crystal	symmetry	system	theory	remark	result
LaNaSr2Te4	No. 10	-	DFT-PBEsol	-	lowest optical phonon at the zone centre (negative if imaginary) 44.46 cm⁻¹
Zr2AlC	R3m	-	hybrid DFT (HSE06)	-	density of states within about 0.4 eV of the Fermi level 0.288 states/eV per atom
AgBrI2K2	No. 71	at the lattice parameters of K2NaI2Br	DFT-PBEsol	without LO-TO splitting	top optical phonon 125 cm-1
Br6In2Pb	No. 146	-	PET-OMat-S+D3(BJ) (machine-learned potential)	-	volume 35.7 Å³/atom
MoNi4	No. 166	-	EAM (force field)	-	lowest optical phonon at the zone centre (negative if imaginary) 43.48 cm⁻¹
Nb2Pd	No. 140	-2.4% biaxial strain parallel to (001), zero out-of-plane strain	MACE-MPA-0 (machine-learned potential)	without LO-TO splitting	top optical phonon 298 cm-1
Cs2Li2O4Sn	No. 12	-	hybrid DFT (HSE06)	doubtful: it includes the strain energy of another functional's geometry	energy of formation -1.60 eV/atom
HKRb2Te	No. 123	+1% strain applied along the [100] axis	SG4	without LO-TO splitting	top optical phonon 681 cm-1
Pb4SSe2Te	No. 160	+1.5% isotropic strain within the (11-20) plane	hybrid DFT (HSE06)	-	lowest optical phonon at the zone centre (negative if imaginary) 24.55 cm⁻¹
Al5As2P3	No. 44	-	PBEsol+D3	-	volume 21.1 Å³/atom
N2Sc2Zr	No. 166	-	DFT (LDA)	doubtful: it includes the strain energy of another functional's geometry	energy of formation -1.86 eV/atom
CdK2S4Sn	No. 5	-	PET-OMAD-S+D3(BJ) (machine-learned potential)	-	volume 25.9 Å³/atom